{"compound": "Mg(BF4)2", "space_group": "P-3m1", "method": "vdW-DF-cx", "theoretical monolayer Eg,dir − Eg [eV]": 0.00, "isolated-layer ionization energy IE (work function if metallic) [eV]": 10.71, "ΔE_vac across an isolated layer [eV]": 0.00, "theoretical bulk-to-monolayer band-gap widening [eV]": -0.35, "2D magnetization M2D of a freestanding layer [μB per nm²]": 0}